Relaxed structures from a DFT study of the Σ27 (115)[1-10] symmetric tilt grain boundary in bcc Ta

They can include metastable forms and reference structures, such as a clean host or a free molecule. Learned potentials proposed many of the starting structures, and made any amorphous part.

One form of the boundary (Ta158), relaxed in r2SCAN:
158
Lattice="9.3474 0 0 -2.3369 12.1427 0 0 0 25.6118" pbc="T T T"
Ta 2.337 8.291 0.24
Ta 6.996 8.276 0.346
Ta 0.03 3.302 0.534
Ta 4.641 3.322 0.515
Ta 4.681 10.412 0.822
Ta -0.008 10.469 0.852
Ta 2.336 5.592 1.077
Ta 6.999 5.566 1.202
Ta -0.037 0.62 1.323
Ta 4.704 0.646 1.254
Ta 6.997 2.91 2.113
Ta 0.258 7.848 2.13
Ta 4.399 7.801 2.114
Ta 7.013 10.134 2.452
Ta 2.342 10.248 2.466
Ta 2.344 3.22 2.617
Ta 2.335 0.348 2.744
Ta 6.994 0.183 2.81
Ta -0.109 5.006 2.768
Ta 4.799 4.98 2.773
Ta 6.997 7.16 3.354
Ta 4.763 2.056 3.617
Ta -0.112 2.155 3.628
Ta 2.353 6.093 3.771
Ta 4.675 9.974 4.082
Ta 0.024 10.122 4.089
Ta 2.331 8.607 4.842
Ta 7.048 4.43 4.891
Ta 2.335 1.547 5.167
Ta 6.99 1.528 5.163
Ta -0.123 6.772 5.155
Ta 4.813 6.753 5.169
Ta 7.051 8.971 5.249
Ta 3.749 4.121 5.262
Ta 0.975 4.159 5.27
Ta 7.019 11.685 5.26
Ta 2.337 11.464 5.422
Ta -0.104 2.047 6.649
Ta 0.107 9.195 6.587
Ta 4.6 9.17 6.6
Ta 4.753 1.985 6.674
Ta 2.348 6.523 6.806
Ta 7.021 6.877 7.001
Ta -0.001 11.945 7.268
Ta 4.666 11.906 7.297
Ta -0.287 4.793 7.611
Ta 4.974 4.777 7.612
Ta 2.337 2.763 7.905
Ta 2.343 9.682 7.961
Ta 7.018 9.734 8.013
Ta 7.006 2.55 8.203
Ta 0.017 7.373 8.61
Ta 4.671 7.355 8.599
Ta -0.011 0.32 8.839
Ta 4.678 0.29 8.831
Ta 2.337 5.201 9.249
Ta 7.015 5.229 9.388
Ta 4.667 10.127 9.545
Ta 0.004 10.167 9.508
Ta 0.001 2.969 9.814
Ta 4.672 2.962 9.801
Ta 2.335 7.849 10.18
Ta 7.017 7.904 10.23
Ta 2.331 0.81 10.351
Ta 7.015 0.751 10.438
Ta 0.01 5.636 10.866
Ta 4.675 5.665 10.86
Ta 2.327 10.62 11.031
Ta 7.015 10.635 11.052
Ta 2.349 3.447 11.405
Ta 7.007 3.399 11.497
Ta 0.006 8.345 11.762
Ta 4.672 8.336 11.758
Ta 0.002 1.233 12.037
Ta 4.676 1.211 12
Ta 2.311 6.093 12.449
Ta 7.051 6.091 12.501
Ta 4.687 11.047 12.639
Ta -0.015 11.073 12.594
Ta 4.674 3.852 13.046
Ta 0.014 3.866 13.152
Ta 2.37 8.821 13.321
Ta 6.98 8.841 13.34
Ta 2.33 1.731 13.628
Ta 7.018 1.674 13.658
Ta 4.675 6.551 13.883
Ta 0.012 6.577 14.008
Ta 2.306 11.497 14.06
Ta 7.048 11.523 14.129
Ta 2.612 4.342 14.919
Ta 6.752 4.295 14.936
Ta 0.014 9.233 14.919
Ta 4.669 1.895 15.272
Ta -0.003 2.008 15.257
Ta 4.666 8.923 15.423
Ta 4.676 11.795 15.55
Ta 7.119 7.137 15.574
Ta 2.212 7.162 15.579
Ta 0.017 11.96 15.616
Ta 0.013 4.982 16.16
Ta 7.123 9.988 16.434
Ta 2.248 10.086 16.423
Ta 4.658 6.05 16.577
Ta 6.987 2.021 16.895
Ta 2.336 2.169 16.888
Ta 4.679 3.536 17.648
Ta -0.038 7.712 17.697
Ta 2.198 5.39 17.975
Ta 7.134 5.371 17.961
Ta 0.021 10.614 17.969
Ta 4.676 10.595 17.973
Ta -0.008 0.457 18.066
Ta -0.041 3.172 18.055
Ta 3.262 8.022 18.068
Ta 6.036 7.984 18.076
Ta 4.674 0.679 18.228
Ta 6.904 2.948 19.393
Ta 2.411 2.973 19.406
Ta 7.115 10.096 19.455
Ta 2.257 10.158 19.48
Ta 4.663 5.62 19.612
Ta -0.01 5.266 19.807
Ta 2.344 0.237 20.103
Ta 7.012 0.197 20.074
Ta 7.297 7.349 20.417
Ta 2.036 7.366 20.418
Ta 4.674 9.379 20.711
Ta -0.007 2.409 20.819
Ta 4.668 2.461 20.767
Ta 0.005 9.593 21.009
Ta 2.339 4.788 21.405
Ta 6.994 4.77 21.416
Ta 7.021 11.822 21.645
Ta 2.332 11.853 21.637
Ta 4.673 6.942 22.055
Ta -0.004 6.913 22.194
Ta 7.007 1.975 22.314
Ta 2.344 2.016 22.351
Ta 2.338 9.18 22.607
Ta 7.01 9.174 22.62
Ta -0.006 4.238 23.035
Ta 4.675 4.294 22.986
Ta 4.679 11.333 23.157
Ta -0.004 11.392 23.244
Ta 2.336 6.478 23.666
Ta 7 6.506 23.672
Ta 4.683 1.523 23.837
Ta -0.004 1.508 23.858
Ta 4.662 8.696 24.211
Ta 0.003 8.744 24.303
Ta 2.338 3.806 24.563
Ta 7.005 3.798 24.568
Ta 2.335 10.931 24.806
Ta 7.008 10.909 24.842
Ta 4.699 6.049 25.255
Ta -0.041 6.052 25.307
Ta 2.324 1.095 25.445
Ta 7.025 1.069 25.4

One form of the boundary (Ta158), relaxed in r2SCAN:
158
Lattice="9.3474 0 0 -2.3369 12.1427 0 0 0 25.6194" pbc="T T T"
Ta 7.022 8.343 0.009
Ta -0.006 3.439 0.336
Ta 4.682 3.409 0.271
Ta -0.007 10.62 0.715
Ta 4.68 10.628 0.712
Ta 2.323 5.629 0.881
Ta 7.023 5.667 0.899
Ta 4.663 0.757 1.319
Ta 0.007 0.803 1.405
Ta 4.673 7.904 1.526
Ta 0.005 7.844 1.572
Ta 2.33 2.962 1.937
Ta 7.01 2.964 1.958
Ta 2.321 10.128 2.223
Ta 7.025 10.164 2.231
Ta 4.671 5.225 2.363
Ta -0.003 5.192 2.514
Ta 2.343 0.296 2.917
Ta 7.002 0.308 2.923
Ta 2.33 7.355 3.137
Ta 7.027 7.371 3.16
Ta 4.658 2.552 3.554
Ta 4.681 9.729 3.737
Ta 0.001 2.753 3.845
Ta 0.001 9.676 3.798
Ta 2.628 4.777 4.138
Ta 6.712 4.79 4.15
Ta 2.322 11.909 4.459
Ta 7.016 11.939 4.476
Ta 4.679 6.87 4.755
Ta 0.012 6.535 4.946
Ta 2.419 1.988 5.089
Ta 6.903 2.04 5.103
Ta 2.258 9.169 5.155
Ta 7.108 9.195 5.168
Ta -0.005 11.465 6.34
Ta 1.412 4.124 6.492
Ta 7.988 4.155 6.481
Ta 4.698 8.96 6.508
Ta 4.693 11.669 6.466
Ta 0.004 1.544 6.583
Ta 4.651 1.517 6.598
Ta 2.477 6.753 6.59
Ta 6.888 6.772 6.596
Ta 4.702 4.423 6.864
Ta -0.007 8.607 6.915
Ta 2.332 9.991 7.672
Ta 7.028 10.104 7.67
Ta 0.014 6.089 7.981
Ta 2.427 2.06 8.142
Ta 6.906 2.144 8.12
Ta 4.673 7.157 8.405
Ta 4.669 0.188 8.953
Ta 0.007 0.336 9.008
Ta 2.459 4.981 8.99
Ta 6.904 4.998 8.979
Ta 0.004 3.214 9.138
Ta 4.687 10.138 9.304
Ta -0.003 10.252 9.291
Ta 4.67 2.914 9.644
Ta 2.06 7.805 9.639
Ta 7.278 7.84 9.628
Ta 6.992 0.62 10.434
Ta 2.361 0.647 10.505
Ta 4.683 5.567 10.557
Ta -0.009 5.592 10.675
Ta 2.35 10.423 10.918
Ta 7.004 10.457 10.926
Ta 2.298 3.319 11.243
Ta 7.056 3.309 11.217
Ta 4.685 8.277 11.407
Ta -0.011 8.295 11.521
Ta -0.025 1.085 11.931
Ta 4.699 1.085 11.963
Ta 2.366 6.048 12.07
Ta 6.985 6.054 12.105
Ta 4.694 10.916 12.53
Ta -0.016 10.932 12.561
Ta -0.012 3.8 12.819
Ta 4.691 3.812 12.789
Ta 2.328 8.734 13.081
Ta 7.017 8.704 13.146
Ta 2.33 1.514 13.522
Ta 7.018 1.523 13.524
Ta -0.012 6.475 13.709
Ta 4.688 6.514 13.691
Ta 2.348 11.386 14.129
Ta 7.003 11.339 14.214
Ta 2.338 4.239 14.336
Ta 7.006 4.299 14.382
Ta 4.681 9.181 14.746
Ta 0 9.178 14.768
Ta -0.015 1.979 15.041
Ta 4.69 2.014 15.032
Ta 2.339 6.917 15.172
Ta 7.013 6.95 15.324
Ta 0.009 11.835 15.733
Ta 4.668 11.846 15.726
Ta 4.681 4.788 15.947
Ta -0.017 4.772 15.97
Ta 2.352 9.591 16.364
Ta 2.33 2.414 16.546
Ta 7.009 2.466 16.607
Ta 7.01 9.39 16.655
Ta 4.383 7.365 16.947
Ta 0.299 7.353 16.96
Ta -0.006 0.203 17.286
Ta 4.688 0.234 17.269
Ta 2.331 5.273 17.564
Ta 6.999 5.607 17.756
Ta 0.108 10.103 17.912
Ta 4.591 10.155 17.899
Ta -0.097 2.947 17.977
Ta 4.752 2.974 17.965
Ta 7.015 0.677 19.15
Ta 2.318 0.474 19.276
Ta 2.313 3.183 19.318
Ta -0.977 7.988 19.291
Ta 5.598 8.018 19.302
Ta 0.122 5.371 19.406
Ta 4.534 5.39 19.4
Ta 2.359 10.626 19.408
Ta 7.006 10.599 19.392
Ta 7.017 3.535 19.724
Ta 2.308 7.72 19.673
Ta -0.017 2.039 20.48
Ta 4.679 2.151 20.481
Ta 6.997 6.054 20.79
Ta 0.104 9.999 20.93
Ta 4.584 10.083 20.952
Ta 2.337 4.986 21.215
Ta 0.106 7.145 21.788
Ta 4.551 7.161 21.799
Ta 7.004 11.807 21.817
Ta 2.341 11.955 21.763
Ta 7.006 8.929 21.948
Ta 7.014 1.891 22.101
Ta 2.323 2.005 22.114
Ta -0.267 4.303 22.437
Ta 4.95 4.338 22.449
Ta 2.341 9.229 22.454
Ta 0.019 11.523 23.244
Ta 4.649 11.496 23.315
Ta 2.328 6.576 23.367
Ta 7.019 6.55 23.484
Ta 0.007 1.685 23.736
Ta 4.661 1.72 23.728
Ta -0.045 8.834 24.027
Ta 4.713 8.824 24.053
Ta 2.326 3.865 24.217
Ta 7.022 3.848 24.33
Ta 7.036 11.058 24.741
Ta 2.312 11.058 24.772
Ta 0.025 6.089 24.915
Ta 4.645 6.094 24.88
Ta 2.316 1.227 25.34
Ta 7.027 1.211 25.37
Ta 2.32 8.331 25.599

One form of the boundary (Ta160), relaxed in r2SCAN:
160
Lattice="9.3474 0 0 2.3369 12.1427 0 0 0 25.9912" pbc="T T T"
Ta 4.68 5.838 0.18
Ta 9.341 5.85 0.199
Ta 2.279 0.936 0.519
Ta 7.07 0.938 0.522
Ta 2.341 8.045 0.761
Ta 7.006 8.086 0.826
Ta 4.677 3.167 1.168
Ta 9.346 3.189 1.246
Ta 4.695 10.258 1.397
Ta 9.33 10.263 1.387
Ta 2.32 5.37 1.745
Ta 7.023 5.4 1.758
Ta 4.672 0.452 1.858
Ta 9.351 0.505 2.025
Ta 4.668 7.507 2.373
Ta 9.354 7.526 2.405
Ta 2.343 9.89 2.921
Ta 2.438 2.842 2.998
Ta 6.903 2.873 3.034
Ta 6.999 10.2 3.307
Ta 4.655 4.892 3.446
Ta 7.179 0.007 3.495
Ta 9.359 4.921 3.483
Ta 4.498 12.133 3.501
Ta 2.365 6.894 4.024
Ta 6.971 6.809 4.054
Ta 4.668 1.268 4.371
Ta 9.353 2.242 4.364
Ta 4.574 9.239 4.405
Ta 9.437 9.299 4.393
Ta 2.291 1.737 5.879
Ta 7.065 1.732 5.879
Ta 4.71 3.638 5.879
Ta 1.676 4.435 5.879
Ta 7.732 4.418 5.879
Ta 4.653 6.546 5.879
Ta 9.351 6.709 5.879
Ta 7.009 8.778 5.879
Ta 2.319 8.853 5.879
Ta 5.612 11.301 5.879
Ta 8.381 11.322 5.879
Ta 2.329 11.754 5.879
Ta 4.668 1.268 7.388
Ta 9.353 2.242 7.395
Ta 4.574 9.239 7.353
Ta 9.437 9.299 7.365
Ta 6.971 6.809 7.704
Ta 2.365 6.894 7.734
Ta 7.179 0.007 8.264
Ta 4.655 4.892 8.312
Ta 9.359 4.921 8.275
Ta 4.498 12.133 8.257
Ta 6.999 10.2 8.451
Ta 6.903 2.873 8.724
Ta 2.438 2.842 8.76
Ta 2.343 9.89 8.837
Ta 4.668 7.507 9.385
Ta 9.354 7.526 9.354
Ta 9.351 0.505 9.733
Ta 4.672 0.452 9.901
Ta 2.32 5.37 10.013
Ta 7.023 5.4 10
Ta 4.695 10.258 10.361
Ta 9.33 10.263 10.371
Ta 9.346 3.189 10.512
Ta 4.677 3.167 10.59
Ta 7.006 8.086 10.932
Ta 2.341 8.045 10.997
Ta 2.279 0.936 11.24
Ta 7.07 0.938 11.236
Ta 4.68 5.838 11.578
Ta 9.341 5.85 11.559
Ta 2.342 10.745 11.929
Ta 7.006 10.764 11.965
Ta 2.341 3.617 12.163
Ta 7.007 3.634 12.161
Ta 4.677 8.508 12.593
Ta 9.343 8.526 12.59
Ta 4.679 1.379 12.789
Ta 9.342 1.398 12.825
Ta 2.343 6.293 13.194
Ta 7.004 6.305 13.175
Ta 4.614 11.205 13.517
Ta 9.406 11.207 13.514
Ta 4.678 4.056 13.821
Ta 9.344 4.098 13.757
Ta 2.339 8.954 14.242
Ta 7.008 8.976 14.164
Ta 2.354 1.88 14.383
Ta 6.989 1.885 14.393
Ta 9.364 6.773 14.74
Ta 4.661 6.743 14.754
Ta 7.012 11.691 14.853
Ta 2.333 11.638 15.021
Ta 2.33 4.616 15.4
Ta 7.017 4.636 15.368
Ta 9.342 2.253 15.917
Ta 4.782 9.27 16.03
Ta 9.247 9.301 15.994
Ta 4.685 1.942 16.303
Ta 7.03 7.251 16.442
Ta 7.186 0.009 16.497
Ta 2.326 7.222 16.479
Ta 4.506 12.136 16.49
Ta 9.319 5.249 17.02
Ta 4.714 5.333 17.049
Ta 2.247 2.843 17.388
Ta 7.11 2.904 17.4
Ta 2.331 9.901 17.359
Ta 7.016 10.874 17.366
Ta 9.356 0.389 18.875
Ta 3.304 0.821 18.875
Ta 6.073 0.841 18.875
Ta 9.365 3.289 18.875
Ta 4.676 3.365 18.875
Ta 2.333 5.434 18.875
Ta 7.032 5.596 18.875
Ta 3.953 7.725 18.875
Ta 10.008 7.707 18.875
Ta 6.975 8.505 18.875
Ta 4.62 10.411 18.875
Ta 9.393 10.406 18.875
Ta 7.11 2.904 20.349
Ta 2.247 2.843 20.361
Ta 2.331 9.901 20.39
Ta 7.016 10.874 20.383
Ta 9.319 5.249 20.729
Ta 4.714 5.333 20.7
Ta 7.186 0.009 21.252
Ta 2.326 7.222 21.271
Ta 7.03 7.251 21.307
Ta 4.506 12.136 21.259
Ta 4.685 1.942 21.446
Ta 4.782 9.27 21.72
Ta 9.342 2.253 21.832
Ta 9.247 9.301 21.756
Ta 2.33 4.616 22.349
Ta 7.017 4.636 22.381
Ta 2.333 11.638 22.729
Ta 7.012 11.691 22.896
Ta 4.661 6.743 22.995
Ta 9.364 6.773 23.009
Ta 2.354 1.88 23.367
Ta 6.989 1.885 23.356
Ta 2.339 8.954 23.508
Ta 7.008 8.976 23.586
Ta 4.678 4.056 23.928
Ta 9.344 4.098 23.992
Ta 4.614 11.205 24.232
Ta 9.406 11.207 24.235
Ta 2.343 6.293 24.555
Ta 7.004 6.305 24.574
Ta 9.342 1.398 24.925
Ta 4.679 1.379 24.96
Ta 4.677 8.508 25.157
Ta 9.343 8.526 25.159
Ta 2.341 3.617 25.586
Ta 7.007 3.634 25.588
Ta 2.342 10.745 25.82
Ta 7.006 10.764 25.784

One form of the boundary (Ta78), relaxed in r2SCAN:
78
Lattice="4.6737 0 0 2.3369 12.1427 0 0 0 25.0731" pbc="T T T"
Ta 1.44 3.386 0.156
Ta 6.077 10.542 0.457
Ta 3.825 5.6 0.804
Ta 1.366 0.673 1.11
Ta 1.536 7.846 1.453
Ta 3.722 2.948 1.719
Ta 3.722 10.083 2.04
Ta 1.48 5.151 2.417
Ta 3.632 0.288 2.655
Ta 4.024 7.443 3.045
Ta 1.319 2.5 3.327
Ta 5.993 9.563 3.675
Ta 3.727 4.676 3.962
Ta 3.556 11.984 4.084
Ta 2.176 6.904 4.735
Ta 3.505 2.166 5.469
Ta 1.168 4.185 5.469
Ta 3.505 9.428 5.469
Ta 5.842 11.555 5.469
Ta 4.834 6.904 6.204
Ta 3.455 11.984 6.854
Ta 3.284 4.676 6.976
Ta 5.692 9.563 7.264
Ta 1.018 2.5 7.612
Ta 2.986 7.443 7.894
Ta 3.378 0.288 8.283
Ta 5.531 5.151 8.522
Ta 3.289 10.083 8.899
Ta 3.288 2.948 9.22
Ta 5.475 7.846 9.486
Ta 0.97 0.673 9.828
Ta 3.186 5.6 10.135
Ta 5.607 10.542 10.482
Ta 0.896 3.386 10.783
Ta 3.2 8.298 11.07
Ta 3.279 1.137 11.405
Ta 5.532 6.071 11.738
Ta 3.279 11.006 12.07
Ta 3.2 3.844 12.405
Ta 5.57 8.757 12.692
Ta 0.934 1.601 12.993
Ta 3.186 6.543 13.34
Ta 5.644 11.469 13.647
Ta 5.475 4.297 13.989
Ta 3.288 9.194 14.255
Ta 3.289 2.06 14.577
Ta 5.531 6.992 14.953
Ta 3.378 11.855 15.192
Ta 2.986 4.7 15.582
Ta 5.692 9.643 15.864
Ta 1.018 2.58 16.212
Ta 3.284 7.466 16.499
Ta 3.455 0.158 16.621
Ta 4.834 5.239 17.272
Ta 1.168 0.587 18.006
Ta 3.505 2.714 18.006
Ta 5.842 7.958 18.006
Ta 3.505 9.976 18.006
Ta 2.176 5.239 18.74
Ta 3.556 0.158 19.391
Ta 3.727 7.466 19.513
Ta 1.319 2.58 19.8
Ta 5.993 9.643 20.148
Ta 4.024 4.7 20.43
Ta 3.632 11.855 20.82
Ta 1.48 6.992 21.059
Ta 3.722 2.06 21.435
Ta 3.722 9.194 21.756
Ta 1.536 4.297 22.023
Ta 6.04 11.469 22.365
Ta 3.825 6.543 22.672
Ta 1.403 1.601 23.018
Ta 6.114 8.757 23.319
Ta 3.81 3.844 23.607
Ta 3.732 11.006 23.941
Ta 1.479 6.071 24.274
Ta 3.732 1.137 24.607
Ta 3.81 8.298 24.942

One form of the boundary (Ta80), relaxed in r2SCAN:
80
Lattice="4.6737 0 0 2.3369 12.1427 0 0 0 25.8222" pbc="T T T"
Ta 2.334 9.421 0.116
Ta 4.676 4.521 0.47
Ta 4.675 11.636 0.749
Ta 2.336 6.745 1.161
Ta 4.678 1.777 1.403
Ta 4.665 8.961 1.715
Ta 2.343 4.087 2.042
Ta 2.342 11.114 2.313
Ta 4.673 6.359 2.766
Ta 2.346 1.39 2.909
Ta 2.322 8.559 3.493
Ta 4.681 3.637 3.607
Ta 4.682 10.562 3.92
Ta 2.351 5.883 4.224
Ta 4.689 0.927 4.29
Ta 2.356 0.499 5.64
Ta 2.347 3.323 5.642
Ta 4.691 5.38 5.641
Ta 4.58 8.171 5.645
Ta 2.361 10.444 5.642
Ta 4.689 0.928 6.991
Ta 2.351 5.885 7.059
Ta 4.682 10.564 7.362
Ta 4.68 3.638 7.675
Ta 2.321 8.56 7.791
Ta 2.346 1.39 8.372
Ta 4.673 6.36 8.517
Ta 2.342 11.116 8.969
Ta 2.342 4.087 9.24
Ta 4.664 8.962 9.566
Ta 4.678 1.777 9.879
Ta 2.335 6.746 10.121
Ta 4.675 11.637 10.533
Ta 4.676 4.521 10.813
Ta 2.334 9.422 11.166
Ta 2.339 2.262 11.43
Ta 4.671 7.164 11.76
Ta 0 0.001 12.096
Ta 2.339 4.98 12.433
Ta 4.671 9.882 12.763
Ta 4.676 2.721 13.027
Ta 2.335 7.622 13.381
Ta 2.335 0.506 13.66
Ta 4.675 5.397 14.072
Ta 2.333 10.366 14.314
Ta 2.346 3.182 14.626
Ta 4.668 8.056 14.953
Ta 4.668 1.029 15.224
Ta 2.338 5.783 15.677
Ta 4.665 10.753 15.82
Ta 4.689 3.584 16.404
Ta 2.33 8.505 16.518
Ta 2.329 1.581 16.831
Ta 4.66 6.259 17.135
Ta 2.321 11.216 17.201
Ta 4.649 1.699 18.553
Ta 2.431 3.971 18.556
Ta 2.32 6.763 18.552
Ta 4.663 8.82 18.553
Ta 4.654 11.644 18.551
Ta 2.321 11.214 19.902
Ta 4.66 6.258 19.97
Ta 2.329 1.578 20.273
Ta 2.33 8.505 20.586
Ta 4.69 3.583 20.702
Ta 4.665 10.752 21.284
Ta 2.338 5.783 21.428
Ta 4.669 1.027 21.88
Ta 4.668 8.055 22.151
Ta 2.347 3.181 22.477
Ta 2.333 10.365 22.79
Ta 4.676 5.397 23.032
Ta 2.336 0.506 23.444
Ta 2.335 7.621 23.724
Ta 4.677 2.72 24.077
Ta 4.672 9.881 24.341
Ta 2.339 4.979 24.671
Ta 0 -0.001 25.007
Ta 4.672 7.163 25.344
Ta 2.339 2.261 25.674

One form of the boundary (Ta80), relaxed in r2SCAN:
80
Lattice="4.6737 0 0 2.3369 12.1427 0 0 0 25.6044" pbc="T T T"
Ta 5.337 8.313 0.196
Ta 2.985 3.433 0.523
Ta 3.045 10.558 0.817
Ta 5.307 5.644 1.16
Ta 3.044 0.705 1.454
Ta 2.964 7.882 1.814
Ta 0.63 2.979 2.1
Ta 5.455 10.097 2.394
Ta 2.964 5.218 2.758
Ta 0.793 0.238 2.96
Ta 5.191 7.498 3.444
Ta 2.883 2.553 3.657
Ta 3.25 9.6 4.052
Ta 5.391 4.816 4.362
Ta 5.676 11.953 4.47
Ta 2.475 6.958 5.078
Ta 4.92 2.093 5.26
Ta 3.581 11.549 5.915
Ta 3.379 4.413 5.966
Ta 5.95 9.436 6.002
Ta 4.461 7.02 6.712
Ta 2.226 1.939 6.803
Ta 6.198 11.896 7.442
Ta 1.35 4.694 7.527
Ta 3.85 9.598 7.858
Ta 4.184 2.497 8.351
Ta 1.793 7.429 8.379
Ta 1.65 0.155 8.987
Ta 3.935 5.194 9.128
Ta 6.286 10.026 9.522
Ta 1.706 2.907 9.877
Ta 4.045 7.829 10.043
Ta 4.006 0.612 10.514
Ta 1.661 5.607 10.71
Ta 3.997 10.49 11.115
Ta 4.008 3.371 11.407
Ta 1.69 8.25 11.699
Ta 1.654 1.096 12.059
Ta 4.021 6.056 12.333
Ta 6.334 10.964 12.699
Ta 1.674 3.83 12.998
Ta 4.025 8.71 13.325
Ta 3.966 1.585 13.619
Ta 1.703 6.499 13.962
Ta 3.966 11.438 14.257
Ta 4.047 4.261 14.616
Ta 6.381 9.164 14.902
Ta 1.555 2.045 15.196
Ta 4.046 6.925 15.56
Ta 6.217 11.904 15.762
Ta 1.819 4.645 16.246
Ta 4.128 9.589 16.459
Ta 3.761 2.543 16.855
Ta 1.619 7.327 17.164
Ta 1.335 0.19 17.272
Ta 4.536 5.185 17.88
Ta 2.09 10.05 18.062
Ta 3.43 0.593 18.718
Ta 1.061 2.707 18.804
Ta 3.631 7.729 18.768
Ta 2.549 5.122 19.515
Ta 4.785 10.204 19.605
Ta 0.813 0.247 20.245
Ta 5.661 7.449 20.329
Ta 3.161 2.545 20.661
Ta 5.218 4.714 21.181
Ta 2.827 9.646 21.153
Ta 5.361 11.988 21.789
Ta 3.076 6.948 21.93
Ta 0.725 2.117 22.324
Ta 5.305 9.236 22.679
Ta 2.965 4.314 22.846
Ta 3.005 11.53 23.317
Ta 5.349 6.536 23.513
Ta 3.014 1.653 23.918
Ta 3.003 8.772 24.209
Ta 5.321 3.893 24.501
Ta 5.356 11.047 24.861
Ta 2.99 6.087 25.136
Ta 0.676 1.178 25.502

One form of the boundary (Ta160), relaxed in r2SCAN:
160
Lattice="9.3474 0 0 -2.3369 12.1427 0 0 0 26.0181" pbc="T T T"
Ta -0.001 6.481 0.213
Ta 4.658 6.515 0.251
Ta 2.313 1.513 0.38
Ta 7.019 1.504 0.394
Ta 7.005 8.741 0.848
Ta 2.327 8.755 0.837
Ta -0.015 3.788 1.091
Ta 4.687 3.787 1.099
Ta 4.69 10.938 1.426
Ta -0.03 10.983 1.397
Ta 2.336 6.069 1.818
Ta 7 6.064 1.823
Ta 4.682 1.048 1.958
Ta -0.021 1.081 2.002
Ta -0.017 8.351 2.378
Ta 4.682 8.314 2.525
Ta 2.275 3.304 2.625
Ta 7.078 3.274 2.68
Ta 2.335 10.443 3.068
Ta 7.009 10.482 3.062
Ta 4.671 5.494 3.307
Ta -0.011 5.627 3.294
Ta 2.354 0.631 3.456
Ta 6.986 0.606 3.511
Ta 4.674 2.815 4.169
Ta 1.83 7.81 4.385
Ta 7.484 7.838 4.404
Ta 4.683 10.222 4.719
Ta -0.003 10.263 4.729
Ta 0.003 3.183 4.859
Ta 2.343 4.991 4.863
Ta 6.996 4.997 4.873
Ta 0.016 0.31 5.009
Ta 4.659 0.174 5.121
Ta 4.658 7.329 5.285
Ta 2.428 1.999 5.821
Ta 6.923 2.033 5.836
Ta -0.001 6.015 6.105
Ta 4.661 4.543 6.291
Ta 2.354 9.926 6.336
Ta 7 10.041 6.343
Ta -0.01 8.567 7.104
Ta 4.675 1.76 7.436
Ta 2.59 6.729 7.395
Ta 6.763 6.735 7.397
Ta 0.016 1.524 7.451
Ta 1.513 4.065 7.502
Ta 7.853 4.073 7.511
Ta 4.69 8.825 7.469
Ta -0.007 11.41 7.693
Ta 4.708 11.572 7.668
Ta 4.702 4.317 8.767
Ta 2.258 9.136 8.882
Ta 7.096 9.142 8.866
Ta 2.423 1.929 9.023
Ta 6.939 1.948 9.03
Ta 0.012 6.425 9.076
Ta 4.682 6.984 9.542
Ta 2.321 11.897 9.518
Ta 7.04 11.9 9.568
Ta 2.32 4.771 10.109
Ta 7.067 4.769 10.113
Ta 0.019 2.839 10.169
Ta 0.001 9.66 10.247
Ta 4.683 9.719 10.312
Ta 4.67 2.459 10.699
Ta 2.298 7.408 11.013
Ta 7.069 7.424 10.979
Ta 2.341 0.249 11.171
Ta 7.019 0.248 11.162
Ta 0.016 5.225 11.719
Ta 4.68 5.19 11.698
Ta 7.039 10.174 11.846
Ta 2.32 10.128 11.854
Ta 2.302 2.921 12.246
Ta 7.061 2.904 12.23
Ta 0.001 7.895 12.58
Ta 4.688 7.902 12.588
Ta 0.02 0.781 12.724
Ta 4.67 0.703 12.806
Ta 7.012 5.662 13.222
Ta 2.352 5.628 13.26
Ta -0.009 10.638 13.403
Ta 4.697 10.629 13.389
Ta 4.684 3.388 13.846
Ta 0.005 3.402 13.857
Ta 2.324 8.356 14.108
Ta 7.026 8.355 14.1
Ta 2.321 1.205 14.436
Ta 7.041 1.159 14.406
Ta 0.011 6.079 14.832
Ta 4.674 6.074 14.827
Ta 2.329 11.095 14.967
Ta 7.031 11.061 15.011
Ta 7.028 3.792 15.387
Ta 2.329 3.829 15.534
Ta 4.736 8.838 15.634
Ta -0.068 8.869 15.689
Ta 0.002 1.661 16.071
Ta 4.675 1.7 16.077
Ta 7.022 6.516 16.303
Ta 2.34 6.649 16.316
Ta 0.024 11.537 16.52
Ta 4.657 11.512 16.465
Ta 2.336 9.327 17.178
Ta -0.473 4.305 17.413
Ta 5.18 4.333 17.394
Ta 2.328 1.921 17.728
Ta 7.014 1.88 17.738
Ta 0.014 7.146 17.883
Ta 4.667 7.152 17.872
Ta 7.007 8.96 17.868
Ta 6.995 11.833 18.018
Ta 2.352 11.969 18.13
Ta 2.352 4.814 18.294
Ta 0.088 10.11 18.846
Ta 4.583 10.143 18.83
Ta 7.012 6.128 19.114
Ta 4.657 2.217 19.345
Ta 2.35 7.6 19.3
Ta 0.01 2.102 19.352
Ta 7.02 3.576 20.113
Ta 0.247 5.408 20.406
Ta 4.42 5.413 20.404
Ta 2.336 10.383 20.445
Ta 2.321 3.318 20.478
Ta -0.842 8.07 20.52
Ta 5.497 8.078 20.511
Ta 6.995 10.618 20.46
Ta 2.302 0.571 20.677
Ta 7.017 0.733 20.702
Ta 2.309 7.825 21.776
Ta -0.085 3 21.875
Ta 4.753 3.007 21.891
Ta 0.072 10.194 22.039
Ta 4.588 10.214 22.032
Ta 6.998 5.718 22.085
Ta 4.69 0.245 22.527
Ta -0.03 0.243 22.577
Ta 2.329 5.159 22.551
Ta -0.056 7.373 23.122
Ta 4.691 7.372 23.118
Ta 6.991 9.304 23.178
Ta 2.327 2.424 23.321
Ta 7.009 2.483 23.256
Ta 2.341 9.683 23.709
Ta -0.059 4.719 23.988
Ta 4.713 4.735 24.022
Ta -0.008 11.894 24.171
Ta 4.669 11.894 24.18
Ta 6.994 6.918 24.728
Ta 2.331 6.953 24.707
Ta -0.029 1.968 24.855
Ta 4.69 2.015 24.863
Ta -0.051 9.239 25.239
Ta 4.708 9.222 25.255
Ta 2.322 4.241 25.597
Ta 7.009 4.247 25.589
Ta 6.99 11.362 25.733
Ta 2.341 11.439 25.815
